We ran r2SCAN+rVV10 on Pca2_1 ZrO2:La with 6.25% La on the cation sublattice and 1.56% compensating plus 3.12% uncompensated V_O on the O sublattice (stress-free, one quasi-random Zr30La2O61 cell, single domain, axis 1 the long one and 3 along the polarization as counted from fluorite) (remark: not checked against measurements; the gap is narrow, which makes responses unsure) and found that its elastic stiffness C44 is 82 GPa, its elastic stiffness C55 is 76 GPa and its elastic stiffness C66 is 106 GPa.
When Sr-doped polar orthorhombic ZrO2 (Pca2₁) with Sr on 3.12% of cation sites and charge-compensating vacancies on 1.56% of O sites ((111) film at +1% biaxial strain, one quasi-random Zr31SrO63 cell, single domain, axis 1 the long one and 3 along the polarization as counted from fluorite) is calculated with r2SCAN+rVV10 (remark: not checked against measurements), the elastic stiffness C44 is 81 GPa, the elastic stiffness C55 is 74 GPa and the elastic stiffness C66 is 105 GPa.
When Pca2₁ ZrO2 with 6.25% Ga on cation sites and 3.12% F on anion sites (stress-free, one quasi-random Zr30Ga2O62F2 cell, single domain, axis 1 the long one and 3 along the polarization as counted from fluorite) is calculated with r2SCAN+rVV10 (remark: not checked against measurements), the elastic stiffness C44 is 78 GPa, the elastic stiffness C55 is 72 GPa and the elastic stiffness C66 is 109 GPa.
When polar orthorhombic (Pca21) Hf0.5Zr0.5O2 with Ni on 9.38% of the cation sites and compensating vacancies on 4.69% of the O sites (stress-free, one quasi-random Zr15Hf14Ni3O61 cell, single domain, axis 1 the long one and 3 along the polarization as counted from fluorite) is calculated with PBEsol (remark: not checked against measurements; the gap is narrow, which makes responses unsure), the elastic stiffness C44 is 59 GPa, the elastic stiffness C55 is 67 GPa and the elastic stiffness C66 is 81 GPa.
We ran r2SCAN+rVV10 on Al-doped polar orthorhombic Hf0.5Zr0.5O2 (Pca2₁) with Al on 12.5% of cation sites and charge-compensating vacancies on 3.12% of O sites ((111) film at 0% biaxial strain, one quasi-random Hf14Zr14Al4O62 cell, single domain, axis 1 the long one and 3 along the polarization as counted from fluorite) (remark: not checked against measurements; the polar phase is strongly distorted; a more distorted form of the stress-free polar phase is lower; linear only in small strains) and found that its elastic stiffness C44 is 74 GPa, its elastic stiffness C55 is 36 GPa and its elastic stiffness C66 is 72 GPa.
When Y-doped polar orthorhombic HfO2 (Pca2₁) with Y on 6.25% of cation sites and charge-compensating vacancies on 1.56% of O sites ((001) film at 0% biaxial strain, one quasi-random Hf30Y2O63 cell, single domain, axis 1 the long one and 3 along the polarization as counted from fluorite) is calculated with LDA (remark: not checked against measurements), the elastic stiffness C44 is 90 GPa, the elastic stiffness C55 is 89 GPa and the elastic stiffness C66 is 128 GPa.
When polar orthorhombic (Pca2_1) ZrO2, La on 3.12% of cation sites, Ga on 3.12% of cation sites, compensating O vacancies on 1.56% of O sites (stress-free, one quasi-random Zr30LaGaO63 cell, single domain, axis 1 the long one and 3 along the polarization as counted from fluorite) is calculated with LDA (remark: not checked against measurements), the elastic stiffness C44 is 83 GPa, the elastic stiffness C55 is 85 GPa and the elastic stiffness C66 is 115 GPa.
When polar orthorhombic (Pca21) ZrO2 with Mg on 3.12% of the cation sites and W on 3.12% of the cation sites (stress-free, one quasi-random Zr30MgWO64 cell, single domain, axis 1 the long one and 3 along the polarization as counted from fluorite) is calculated with r2SCAN+rVV10 (remark: not checked against measurements), the elastic stiffness C44 is 84 GPa, the elastic stiffness C55 is 84 GPa and the elastic stiffness C66 is 119 GPa.
When Tm-doped polar orthorhombic Hf0.5Zr0.5O2 (Pca2₁) with Tm on 18.8% of cation sites and charge-compensating vacancies on 4.69% of O sites (stress-free, one quasi-random Hf13Zr13Tm6O61 cell, single domain, axis 1 the long one and 3 along the polarization as counted from fluorite) is calculated with r2SCAN (remark: not checked against measurements; the polar phase is strongly distorted), the elastic stiffness C44 is 70 GPa, the elastic stiffness C55 is 60 GPa and the elastic stiffness C66 is 85 GPa.
When La-doped polar orthorhombic Hf0.5Zr0.5O2 (Pca2₁) with La on 6.25% of cation sites and charge-compensating vacancies on 1.56% of O sites ((111) film at -3% biaxial strain, one quasi-random Hf15Zr15La2O63 cell, single domain, axis 1 the long one and 3 along the polarization as counted from fluorite) is calculated with LDA (remark: not checked against measurements), the elastic stiffness C44 is 75 GPa, the elastic stiffness C55 is 75 GPa and the elastic stiffness C66 is 109 GPa.
When polar orthorhombic (Pca21) HfO2 with Y on 6.25% of the cation sites, Si on 3.12% of the cation sites and compensating vacancies on 1.56% of the O sites (stress-free, one quasi-random Hf29Y2SiO63 cell, single domain, axis 1 the long one and 3 along the polarization as counted from fluorite) is calculated with HSE06 (remark: not checked against measurements), the elastic stiffness C44 is 83 GPa, the elastic stiffness C55 is 72 GPa and the elastic stiffness C66 is 112 GPa.
When polar orthorhombic (Pca2_1) Hf0.5Zr0.5O2, Y on 6.25% of cation sites, Ce on 3.12% of cation sites, compensating O vacancies on 1.56% of O sites (stress-free, one quasi-random Zr15Hf14Y2CeO63 cell, single domain, axis 1 the long one and 3 along the polarization as counted from fluorite) is calculated with r2SCAN+rVV10 (remark: not checked against measurements), the elastic stiffness C44 is 84 GPa, the elastic stiffness C55 is 81 GPa and the elastic stiffness C66 is 113 GPa.
We ran r2SCAN+rVV10 on polar Pca2₁ orthorhombic HfO2 ((011) film at -3% biaxial strain, single domain, axis 1 the long one and 3 along the polarization as counted from fluorite) (remark: not checked against measurements) and found that its elastic stiffness C44 is 96 GPa, its elastic stiffness C55 is 112 GPa and its elastic stiffness C66 is 159 GPa.
When polar orthorhombic (Pca21) Hf0.5Zr0.5O2 with Ga on 12.5% of the cation sites and compensating vacancies on 3.12% of the O sites (stress-free, one quasi-random Hf14Zr14Ga4O62 cell, single domain, axis 1 the long one and 3 along the polarization as counted from fluorite) is calculated with LDA (remark: not checked against measurements), the elastic stiffness C44 is 70 GPa, the elastic stiffness C55 is 59 GPa and the elastic stiffness C66 is 85 GPa.
When Gd-doped polar orthorhombic ZrO2 (Pca2₁) with Gd on 6.25% of cation sites and charge-compensating vacancies on 1.56% of O sites ((001) film at -1% biaxial strain, one quasi-random Zr30Gd2O63 cell, single domain, axis 1 the long one and 3 along the polarization as counted from fluorite) is calculated with LDA (remark: not checked against measurements), the elastic stiffness C44 is 63 GPa, the elastic stiffness C55 is 72 GPa and the elastic stiffness C66 is 114 GPa.
When Al-doped polar orthorhombic Hf0.5Zr0.5O2 (Pca2₁) with Al on 12.5% of cation sites and charge-compensating vacancies on 3.12% of O sites (stress-free, one quasi-random Hf14Zr14Al4O62 cell, single domain, axis 1 the long one and 3 along the polarization as counted from fluorite) is calculated with r2SCAN+rVV10 (remark: not checked against measurements; the polar phase is strongly distorted; a more distorted form of the stress-free polar phase is lower; linear only in small strains), the elastic stiffness C44 is 74 GPa, the elastic stiffness C55 is 38 GPa and the elastic stiffness C66 is 73 GPa.